Calculated properties

Ge5 N8 Zr1 (space group R-3m) was studied in GGA-PBEsol, where its hole eff. mass (directional harmonic avg.) equals 0.398 m_0.

Ge1 N8 Si4 Sn1 (space group P1) (+2.4% strain along [100], no Poisson relaxation) was studied in GFN1-xTB (tight binding) (remark: doubtful), where its hole eff. mass (directional harmonic avg.) equals 3.033 m_0.

α-quartz SiO2 (space group P3221) (+2% strain along [11-20], no Poisson relaxation) was studied in GGA-PBE (remark: doubtful), where its hole eff. mass (directional harmonic avg.) equals 3.760 m_0.

B1 NaI (under uniaxial strain of -1.5% in the [111] direction) was studied in r²SCAN, where its hole eff. mass (directional harmonic avg.) equals 0.856 m_0, its strain energy equals 0.618 meV/atom and its uniaxial normal stress (compression negative) equals -0.312 GPa.